When a N3≡Si• dangling bond near the Si3N4/Al0.25Ga0.75N polar-face interfaces (5.1 Å into the amorphous Si3N4 from interface 2, the N face, (000-1), of Al0.25Ga0.75N against Si3N4, total charge 0, reaction: Si-H → bare Si + H on a nearby anion) is calculated with HSE06 (remark: one path at one site in one model; not checked against measurements), the ΔE‡ (forward) is 2.10 eV, the reverse activation energy is 0.69 eV and the ΔE = E_final − E_initial is 1.41 eV.
When the recoil ejection of Cu from the surface of initially bare Cu(111), then modified (added O: 13.7 per nm²) (kick along the outward normal to the Cu atom, which has 4 Cu-Cu and 2 Cu-O bonds to the surface and lies 0.93 Å below the highest atom, 0.66 nm² cell at 0 K, one trajectory after a recoil of 7.974 eV) is calculated with r²SCAN molecular dynamics, the elevation of Cu relative to its starting height at an elapsed time of 97.8 fs is 3.53 Å, the elevation of Cu relative to its starting height at an elapsed time of 121.79 fs is 4.04 Å, the elevation of Cu relative to its starting height at an elapsed time of 148.79 fs is 4.55 Å and the elevation of Cu relative to its starting height at an elapsed time of 175.79 fs is 5.00 Å.
When polar orthorhombic (Pca21) ZrO2 with Sr on 3.12% of the cation sites and Nb on 6.25% of the cation sites (stress-free, single Zr29Nb2SrO64 special quasirandom structure, collective polarization reversal through the nonpolar tetragonal intermediate) is calculated with r²SCAN+rVV10 (remark: this method missed its lab check; real films switch at far lower fields), the ideal coercive field from the steepest point of the switching energy profile, forward is 10.1 MV/cm and the intrinsic coercive field from the maximum slope of the switching path, backward is 9.2 MV/cm.
We ran HISS on Zr on Si's site next to interstitial H in alpha-quartz SiO2 (space group P3221) (net spin 1 μB at charge 0 and 0 μB at charge -1, in a metastable form at charge -1) (remark: one charge is never the lowest (negative U); such values missed their lab check) and found that its structural relaxation energy of the q = 0 state from the atomic positions of the q = -1 state is 3.25 eV and its structural relaxation energy of the q = -1 state from the atomic positions of the q = 0 state is 3.05 eV.
When a short-circuited Cu(110)/Hf0.5Zr0.5O2(001)/Cu(110) capacitor with a polar Pca2_1 film (8 cation planes in the ordered alloy film, lattice mismatch taken up by straining the fcc copper, sharp-interface monodomain model, polarization relative to the cubic fluorite parent) is calculated with PBEsol on r²SCAN+rVV10 geometries (remark: the same calculation in r2SCAN+rVV10 missed its lab check; includes any change in the interface's bonding), the change in electron Schottky barrier height on polarization reversal (P away from minus toward the electrode) is -0.43 eV.
We ran DD-r²SCAN on a H interstitial neighboring a substitutional Ti impurity at the Ga site (H(i)–Ti(Ga)) in β-Ga2O3 (space group C2/m, #12) (Ga site, CN = 6 (O), d_avg = 2.00 Å, M = 0 μB (q = +2), 1 μB (q = +1), metastable at q = +1) (remark: the pair isn't bound at some charges; such barriers missed their lab check, and real ones can be far lower) and found that its classical e⁻ capture barrier (CCD curve crossing, q_initial = +2) is 0.12 eV and its E_b (Marcus), electron capture, q = +2 is 0.12 eV.
When a free-standing (010) film of 6 cation layers cut from polar orthorhombic (Pca21) ZrO2 (polar axis c, 2×1 cell, bare, doped with 2 N for O and 1 O vacancy per 54 Å² cell, dopants in the second cation layer) is calculated with LDA on r²SCAN+rVV10 geometries (remark: not checked against measurements; the doped film is only metastable), the nitrogen incorporation energy with uptake of NH3 and release of H2O is 2.555 eV per N and the change in vacuum-level discontinuity on dopant incorporation (surface near the dopants minus remote surface) is -0.24 eV.
When the reaction PH3(g) + Cl* → PH2* + HCl(g) (exchange with a surface group; the molecule's H atom bonds to the surface group's Cl atom, and the rest of the molecule stays on the surface) at a surface Ga atom at the trench's edge on otherwise clean GaAs(001)-β2(2×4) surface (with an H-terminated As neighbour, 2.55 nm² supercell) is calculated with transition-state theory on HSE06-D3(BJ)//r²SCAN+rVV10 (remark: not checked against measurements; a higher saddle may lie on the way; the barrier may be largely the molecule's release from another site; the products lie above the transition state), the log10 of the rate in s⁻¹ per unoccupied site for gas-phase reactant at 1 Torr crossing the barrier at 400 °C is -5.6, the log10 of the rate in s⁻¹ per unoccupied site for gas-phase reactant at 1 Torr crossing the barrier at 550 °C is -4.1, the log10 of the rate in s⁻¹ per unoccupied site for gas-phase reactant at 1 Torr crossing the barrier at 700 °C is -3.0, the log10 of the rate constant in s⁻¹ from the adsorbed state at 400 °C is -2.5, the log10 of the rate constant in s⁻¹ from the adsorbed state at 550 °C is 0.3 and the log10 of the rate constant in s⁻¹ from the adsorbed state at 700 °C is 2.2.
When O-site F in amorphous Ga-Zn mixed oxide ([Ga]:[Zn] = 5:1) (3-fold O site, pre-defect bonds to Ga of 1.87/1.93/1.95 Å) is calculated with HISS (remark: a learned potential made the glass; not checked against measurements; one site in one model; includes a lasting rearrangement of the glass), the Fermi level, counted upwards from the conduction band minimum, at which the ion takes two electrons and parts into a neutral O vacancy and a distant ion (charge +1) is -0.22 eV.
We ran PBEsol on a lone Cr ad-atom on W(110) (remark: the same calculation in r2SCAN+rVV10 missed its lab check on metal adatoms; functionals disagree on its spin) and found that its energy change on adsorbing an isolated atom on the surface (negative if bound) is -3.758 eV.
We ran r2SCAN on a free-standing 1.36 nm diameter [110] nanowire of Al3Zr (space group I4/mmm) (D023 structure, 48 atoms per repeat, as Al36Zr12) (remark: magnetic here, unlike the bulk, perhaps spuriously; functionals differ widely on its moments; its moments gain little, and may vanish with more k-points) and found that its DOS at E_F is 0.443 states/(eV atom).
When Ir on a lattice site (IrSi) in Si (M_tot = 0 μ_B at q = +1, M_tot = 1 μ_B at q = 0) is calculated with DD-r²SCAN, the ΔQ in the one-dimensional configuration coordinate diagram (+1/0) is 2.10 amu^½ Å and the maximum displacement of any atom between the q = +1 and q = 0 geometries is 0.12 Å.
When Ga vacancy near the pseudomorphic In0.5Ga0.5As/InP(001) interface (distance from interface 1 into In0.5Ga0.5As = 5.2 Å, 4 bonds to As) is calculated with HSE06 (remark: one site in one model; one charge is only metastable; the defect moves or rebonds away from this site; not converged with the cell's size; this method missed its lab check), the vertical trap level above E_V of In0.5Ga0.5As, charge state +1 → 0 is 1.24 eV, the energy gained by relaxing the defect in charge state 0 from the geometry of charge state +1 is 0.31 eV, the vertical trap level above E_V of In0.5Ga0.5As, charge state 0 → +1 is 0.53 eV, the energy gained by relaxing the defect in charge state +1 from the geometry of charge state 0 is 0.40 eV and the ΔQ = (Σ m_i ΔR_i²)^½ between charge states +1 and 0 is 6.0 amu^½ Å.
When vacancy-assisted Os migration in PtAl2 (space group Fm-3m, #225) (occupying the Al lattice site, associated with a missing Al atom) is calculated with r2SCAN, the Bader charge on Os at the saddle point is -1.07 e, the μ(Os) at the transition state is 0.54 μB, the V_rel (saddle point) is -1.9 Å³, the nearest osmium-platinum distance at the transition state is 2.54 Å and the nearest osmium-aluminum distance at the transition state is 2.56 Å.
We ran RPBE//rev-vdW-DF2 on the reaction O2* → 2 O* on Ir(211) precovered with 1.6 (Cp) per nm² (1.82 nm² cell) (remark: any barrier to entering the layer is left out) and found that its apparent activation energy relative to the gas-phase reactant is -2.00 eV.
We ran RPBE + transition-state theory with a kT/h prefactor on an O vacancy close to the o-Hf0.5Zr0.5O2(100)/a-SiO2 heterointerface (1.8 Å into the amorphous SiO2 from interface 1, total charge 0, reaction: Si-Si + HF → Si-F + H-Si) (remark: one path at one site in one model; an end point may not be fully relaxed; may include a change elsewhere in the stack; not checked against measurements) and found that its log10 of the ZPE-corrected forward rate constant in s⁻¹ at 125 °C is -7.4 and its log10 of the ZPE-corrected forward rate constant in s⁻¹ at 400 °C is 1.1.